DFT results

| Crystal | Space group | Functional | Largest absolute integrated magnetization in any Ni atomic sphere [Bohr magnetons] | Largest absolute integrated magnetization in any Pd atomic sphere [Bohr magnetons] |
|---|---|---|---|---|
| ZnNiPdF6 | P-31c | HSE06 hybrid DFT | 1.74 | 1.49 |